Simulation summary

[Ga(C3H6NO3)(H2O)4]2+ cation in aqueous media, octahedral, singlet, ligand bound by 1 amine N and 1 carboxyl O, protonated at alcohol O; ligand, in any protonation state: L-serinate | ωB97M-V/SMD//B3LYP-D4 with no outer waters | intrinsic atomic orbital (IAO) charge of the Ga atom 1.36 e | intrinsic atomic orbital charge on the L-serinate ligand -0.25 e | ⟨q_IAO⟩ of the H₂O ligands 0.22 e | most positive H atomic charge (IAO) 0.454 e
the reaction Ni(dmap)2* → Ni(CH3N(CH3)CH2C(CH3)O)(dmap)* + H* on Ni-terminated δ-Ni2Si(100) (axes b < a < c), dmap: 1-dimethylamino-2-propoxide | RPBE//rev-vdW-DF2 (remark: the barrier may be too low, as DFT didn't follow the whole path) | activation energy from the adsorbed reactant 1.28 eV | apparent activation energy relative to the gas-phase reactant 0.91 eV
CH3C(CH2)(CH3)N on Si-terminated tetragonal MoSi2(112) with 16.9 preadsorbed Si atoms/nm², surface cell area 1.24 nm² | r²SCAN+rVV10//rev-vdW-DF2 (remark: the same calculation in rev-vdW-DF2 missed its lab check on clean surfaces; the surface itself rearranges; the layer rearranges into a lower form than its reference) | formation energy relative to CH4(g), NH3(g) and H2(g) 1.61 eV | adsorption energy relative to that on the clean surface (positive = destabilized) -0.55 eV
hydroxylated monoclinic ZrO2(-111), with 4.5 bridging OH per nm², after replacing 1.5 OH per nm² by F, 1.33 nm² cell | r²SCAN+rVV10 (remark: from a provisional projection) | ICOHP(F-Zr), mean for added F bonded to 1 Zr -4.54 eV | mean ICOBI per F–Zr bond, added F with 1 Zr neighbors 0.53
InP (001) (clean, 2x4 mixed-dimer reconstruction), neutral Sb atom on P's site, 2.77 nm² surface cell | HSE06-D3(BJ)//r²SCAN+rVV10 (remark: r2SCAN+rVV10 missed its lab check) | segregation energy from the seventh atomic layer to the top atomic layer (negative if favourable) -0.73 eV | segregation energy from the seventh atomic layer to the third atomic layer (negative if favourable) -0.35 eV | segregation energy from the seventh atomic layer to the fifth atomic layer (negative if favourable) -0.13 eV
α-quartz SiO2 (P3221), vacancy of O next to a vacancy of Si, charge -1, spin 1/2, about C1 symmetry, nucleus: O with 1 Si at 1.59 Å, with the most spin | r²SCAN on HSE06 geometries | ¹⁷O quadrupole coupling constant -7.49 MHz | integrated spin magnetization in the atom's Voronoi volume 0.482 electrons
NH3 adsorbed on the clean Re(0001) surface, molecular adsorption, coverage 0.95 nm⁻² | r²SCAN+rVV10 | d_min(N_ads-Re_surf) 2.27 Å | largest change in d(N–H) from the free to the adsorbed molecule 0.003 Å
c-silicon, V_Si center, most stable geometry for each charge state | r2SCAN meta-GGA (remark: the spin is unsure) | relaxation volume (charge state -1, electron reservoir at the VBM) -20.5 Å3 | relaxation volume for q = -1, EF at the CBM -17.7 Å3 | biaxial strain coefficient of the defect formation energy ((001) plane, tensile positive), lowest value over all orientations, charge state -1, Fermi energy at the valence-band edge 77 meV/% | (dE_f/dε_∥)_max over orientations, (001) biaxial strain, tension positive, q = -1, EF = E_VBM 316 meV/% | lowest slope of formation energy vs. tensile strain among defect orientations, uniaxial stress along [110], charge -1, Fermi level at the valence band maximum 36 meV/% | max. dE_f/dε over orientations (uniaxial stress ∥ [110], tensile ε > 0, q = -1, EF = E_VBM) 224 meV/%
hydrogen in-diffusion at Rh(100), hydrogen coverage 1.7 nm⁻², from the most favorable site on the surface to the most favorable one at most 2.15 Å beneath it, neglecting quantum tunneling | rev-vdW-DF2 + harmonic transition-state theory | log10 of the rate coefficient in 1/s at 200 °C -0.1 | log10 of the rate coefficient in 1/s at 300 °C 2.2 | log10 of the rate coefficient in 1/s at 400 °C 3.8
CCHC(C)O adsorbed on the Ru (10-11) facet | rev-vdW-DF2 | sum of net atomic Bader charges over the adsorbate -1.27 e | work function change upon adsorption at one adsorbate per 0.93 nm² 0.53 eV | highest unscaled harmonic adsorbate frequency ω_max 3039 cm-1
hydrogen interstitial close to the amorphous Al2O3/amorphous SiO2 interface, d = 4.9 Å from interface 2 into a-Al2O3, bonding: 1 O (q = +1), 2 Al (q = -1) | TASK (remark: one site in one model; shallow levels aren't counted; includes a wider rearrangement of the stack) | thermodynamically stable charge state with EF at the valence band maximum of amorphous Al2O3 1 e | defect charge state with the Fermi level at the conduction band edge of amorphous Al2O3 -1 e
self-trapped-hole peroxide state (q = +2) in a-In-Ga-Zn-O with In:Ga:Zn = 3:1:2, on atoms up to a few Å from an O site at the VB top, whose original bonds measured 1.97 Å to Ga and 1.97, 2.01 and 2.03 Å to Zn | HISS (remark: a learned potential made the glass; not checked against measurements, and a related check on crystals missed; one site in one model) | E_CBM - E(2+/0) 1.74 eV | E(2+/0) - E_VBM 1.37 eV
clean α-Al2O3(0001), surface Al atom (bonded to 3 O, and to F of the adsorbate; 0.5 Å above the adsorbate-free surface's top heavy atom; one of 2 alike) beside reacted SiF2 (split into Si (on O) and 2 × F (on Al)), at a coverage of 0.73/nm² | r²SCAN on r²SCAN+rVV10 geometries (remark: other products may be lower) | ground-state partial charge on Al from Bader analysis 2.49 e | net Bader charge of the core-ionized aluminum atom, core-hole charge included 3.00 e
gaseous Ge(OEt), name: ethoxogermanium | PBE0-D3(BJ)//ωB97X-D3(BJ) (remark: not checked against measurements) | vertical IP 6.85 eV | adiabatic ionisation energy 6.42 eV | vertical electron affinity 0.58 eV | EA (adiabatic) 0.75 eV | E(neutral) − E(anion) at the anion's equilibrium geometry 0.86 eV
gas-phase dissociation ScCl2(OEt)⁻ → ScCl2⁻ + OEt | ωB97M-V//ωB97X-D3(BJ) (remark: not checked against measurements; unsure, as CCSD(T) disagrees; a structure keeps a stray imaginary mode) | reaction energy for dissociation at 0 K 4.63 eV
aluminum-doped ZrO2, monoclinic P21/c polymorph, 6.25% cation-site substitution, 1.56% of O sites vacant as compensation, coherent with the (111) plane of the polar phase at +3% biaxial strain, in its own most stable orientation, one SQS supercell (Zr30Al2O63) | r²SCAN+rVV10 | average effective coordination number of Al 4.8 | average first-shell bond length of Al 1.897 Å | average effective coordination number of Zr 6.6 | average first-shell bond length of Zr 2.137 Å | average effective coordination number of O 3.3 | average first-shell bond length of O 2.118 Å